DFT results

DFT (PBEsol) predicts that the band of the symmetric C-H stretch of CH3 bonded to Si (3 modes per cell) at the reacting site before the step O-SiMe3* + [AlMe2(OiPr)]2 → O-Al2Me3(OiPr)2* + SiMe4 (earlier: SiMe3(NMe2) binds at O-H and loses NMe2 as HNMe2) on α-cristobalite SiO2(101) with 4.9 single silanols per nm² (1.6 nm² cell) (remark: such values missed their lab check in r2SCAN+rVV10) has a harmonic wavenumber (intensity-weighted mean) of 2945 cm-1.